| Compound | Symmetry | Case | Theory | Remark | Result |
|---|---|---|---|---|---|
| a free-standing (001) film of 6 cation layers cut from monoclinic (P21/c) Hf0.5Zr0.5O2 | - | Hf and Zr in alternate planes, with 4 H2O taken up on each face per 27 Å² cell | LDA on r2SCAN+rVV10 geometries | not checked against measurements | energy above the monoclinic bulk (space group P21/c), with H2O referenced to the free molecule at 0 K -470.5 meV per cation; parent-crystal ΔE vs. bulk monoclinic (P21/c) 0.3 meV per cation |
| CH3–Si(111) with one CH3 on every atop site | - | band of the umbrella of CH3 bonded to Si (9 modes per cell), 1.2 nm² cell | PBEsol | not checked against measurements; rough, from few k-points | per-cell infrared absorption intensity summed over x and y in the surface plane 0.2 km/mol |
| A15 Mo3Al | Pm-3n | - | RPBE//rev-vdW-DF2 | - | heat of formation at 298 K from harmonic phonons -0.232 eV/atom |
| SiH2Br2 on Si-terminated Mo3Si(110) | - | - | rev-vdW-DF2 | this method missed its lab check; some starts fell apart, so it may be short-lived | adsorbate binding energy (negative = attractive) -1.69 eV; formation energy w.r.t. HBr(g) + SiH4(g) + H2(g) -3.21 eV |